First-principles data

Calculations on PtPuBr<sub>6</sub> [C2/m, monoclinic] with r2SCAN+rVV10 shifted to the HSE06 gap yield an onset of direct absorption at 10 per μm of 1.18 eV and an efficiency of an ideal solar cell 0.5 μm thick by direct absorption of 32.2 %.
Calculations on C12H8O4Pb [C2/c] with HSE06 yield a theoretical band gap of 2.75 eV.
Calculations on MgHf(SO4)3 [R3c] with r²SCAN yield a mean electron effective mass of 4.80 m_e.
Calculations on BaBi<sub>4</sub>O<sub>6</sub>Cl<sub>2</sub> [I4/mmm, tetragonal] with r2SCAN+rVV10 yield an absorption of a small sphere in water (400 to 700 nm) of 3.7 μm²/μm³ and an absorption of a small sphere in water (700 to 1350 nm) of 1.6 μm²/μm³.
Calculations on Y<sub>2</sub>Ni<sub>15</sub>Ga<sub>2</sub> [R-3m, rhombohedral] with r2SCAN with spin–orbit coupling yield a magnetic anisotropy constant of 0.18 MJ/m³, a magnetic anisotropy energy of 0.018 meV per magnetic atom, a magnetic anisotropy field of 1.6 T, a magnetic hardness parameter of 1.61, a bound on the energy product of 18 kJ/m³ and a spin magnetisation of 0.30 T.
Calculations on Ni<sub>5</sub>RhZn<sub>4</sub> [P4/mmm, tetragonal] with r²SCAN yield an interband ε2 (3 eV) of 8.7 and an interband ε2 (5 eV) of 7.4.
With r²SCAN, we obtain for Sc<sub>6</sub>CoZn<sub>3</sub> [P2<sub>1</sub>/m, monoclinic] a states at the Fermi level per eV per atom of its element (Sc 3d) of 0.79, a states at the Fermi level per eV per atom of its element (Co 3d) of 0.25 and a states at the Fermi level per eV per atom of its element (Zn 3d) of 0.017.
Calculations on K<sub>2</sub>AtBr [R-3m, rhombohedral] with HSE06 yield a theoretical least direct gap of 4.06 eV, a theoretical band gap with spin-orbit coupling of 3.15 eV and a theoretical least direct gap with spin-orbit coupling of 3.15 eV.
With r²SCAN, we obtain for FeCr<sub>2</sub>Se<sub>4</sub> [C2/m, monoclinic] a net magnetic moment of 0.00 μB/atom.
Calculations on HfTi3 [P63/mmc] with r²SCAN yield a volume of 18.6 Å³/atom.
With r2SCAN+U+rVV10, we obtain for TiRuCl<sub>6</sub> [P31m, trigonal] a nearest neighbours (Ti–Cl) of 2.33 Å and a nearest neighbours (Ru–Cl) of 2.37 Å.
With r²SCAN, we obtain for Pd<sub>5</sub>CuZn<sub>6</sub> [Cmmm, orthorhombic] an interband ε2 (0.5 eV) of 36, an interband ε2 (0.75 eV) of 25, an interband ε2 (1 eV) of 17, an interband ε2 (1.25 eV) of 13, an interband ε2 (1.5 eV) of 9.5 and an interband ε2 (2 eV) of 7.8.
Calculations on Y<sub>3</sub>MgRhPt<sub>2</sub>Zn<sub>2</sub> [Amm2, orthorhombic] with r²SCAN yield an interband ε2 (0.5 eV) of 103, an interband ε2 (0.75 eV) of 58, an interband ε2 (1 eV) of 35, an interband ε2 (1.25 eV) of 31, an interband ε2 (1.5 eV) of 21 and an interband ε2 (2 eV) of 12.
Calculations on Sr<sub>3</sub>Mg<sub>7</sub>Pt<sub>4</sub> [C2/m, monoclinic] with r²SCAN yield a resistivity times mean free path along worst axis of 26.0 ×10⁻¹⁶ Ω m².
Calculations on Ba<sub>3</sub>Pd<sub>3</sub>Ge [Cmcm, orthorhombic] with r²SCAN yield a formation energy of -0.60 eV/atom.
Calculations on Ag2Zn [I4/mmm] with r²SCAN yield a formation energy of -0.02 eV/atom.
With r2SCAN+rVV10, we obtain for NaBiCd<sub>2</sub>Cl<sub>8</sub> [P2/m, monoclinic] a field gradient Vzz (Na) of -0.145 ×10²¹ V/m², a field gradient's asymmetry (Na) of 0.06, a quadrupole coupling size (Na) of 0.366 MHz, a highest NQR line (Na) of 0.183 MHz, a field gradient Vzz (Bi) of 14.7 ×10²¹ V/m² and a field gradient's asymmetry (Bi) of 0.18.
Calculations on Au6SiBi2 [Fm-3m] with r²SCAN yield a volume of 20.6 Å³/atom.
Calculations on ZnSnAsP [R3m, rhombohedral] with r²SCAN yield a mean electron effective mass of 0.08 m_e.
With r2SCAN+U, we obtain for Cs<sub>2</sub>Mn(CO<sub>3</sub>)<sub>2</sub> [R-3m, rhombohedral] a mean Bader charge (Cs) of 0.87 e, a mean Bader charge (Mn) of 1.65 e, a mean Bader charge (C) of 2.33 e and a mean Bader charge (O) of -1.34 e.
Calculations on Sc<sub>11</sub>Mg<sub>9</sub>Ag<sub>4</sub> [Cmmm, orthorhombic] with r²SCAN yield a nearest neighbours (Sc–Ag) of 2.82 Å, a nearest neighbours (Mg–Ag) of 3.03 Å, a nearest neighbours (Mg–Mg) of 3.08 Å and a nearest neighbours (Sc–Mg) of 3.09 Å.
Calculations on Nb<sub>3</sub>PTe<sub>3</sub> [P6<sub>3</sub>/m, hexagonal] with r²SCAN yield a states at the Fermi level of 0.39 per eV per atom.
Calculations on Rh<sub>2</sub>IrZn [Cm, monoclinic] with r²SCAN yield an interband ε2 (3 eV) of 18 and an interband ε2 (5 eV) of 6.1.
With r²SCAN, we obtain for NaCuO<sub>2</sub> [C2/m, monoclinic] a bulk modulus of 74 GPa.
Calculations on the 119Sn Mössbauer spectrum of Ca4PdSn8 [Pmm2] with r²SCAN yield a mean isomer shift against CaSnO3 or SnO2 of 2.31 mm/s.
With r²SCAN, we obtain for MgPt<sub>3</sub>Ga<sub>2</sub> [P6/mmm, hexagonal] a states at the Fermi level per eV per atom of its element (Pt 5d) of 0.14, a states at the Fermi level per eV per atom of its element (Ga 4s) of 0.042 and a states at the Fermi level per eV per atom of its element (Ga 4p) of 0.29.
Calculations on C<sub>16</sub>H<sub>8</sub>F<sub>4</sub>I<sub>2</sub>N<sub>2</sub>O<sub>2</sub> [P-1, triclinic] with r2SCAN+rVV10 yield a hole mass (at 6° from the normal to the bc plane) of 1.1 m_e, a hole mass (at 18° from the normal to the ac plane) of 3.6 m_e and a hole mass (at 11° from c) of 18 m_e.
Calculations on K3YSb2Te6 [C2/m] with r2SCAN+rVV10 yield a volume of 35.1 Å³/atom.
Calculations on SrYbF<sub>5</sub> [C2/c, monoclinic] with r²SCAN yield a site moments (Yb) of 0.97 μB.
Calculations on monoclinic As<sub>2</sub>Te<sub>3</sub> with r2SCAN+rVV10 yield a mean Bader charge (As) of 0.16 e and a mean Bader charge (Te) of -0.11 e.
With r²SCAN, we obtain for Sc<sub>2</sub>Ta [C2/m, monoclinic] a mean Bader basin volume (Sc) of 15.1 Å³ and a mean Bader basin volume (Ta) of 35.0 Å³.
With r²SCAN, we obtain for PtAu<sub>3</sub>Ga<sub>2</sub> [Cmc2<sub>1</sub>, orthorhombic] an absorption of a small sphere in water (400 to 700 nm) of 16 μm²/μm³ and an absorption of a small sphere in water (700 to 1350 nm) of 4.1 μm²/μm³.